tetragonal PdNiCo4Y6 (I4/mmm), +1.2% axial strain in the [100] direction
functional: HSE06
electronic density of states near the Fermi level (within about 0.4 eV): 0.448 states/eV per atom
spin polarisation near the Fermi level: 15.31 %
maximum local spin moment: 1.599 μ_B
strain energy per atom: 1.186 meV/atom
axial stress under uniaxial loading (tensile positive): 1.427 GPa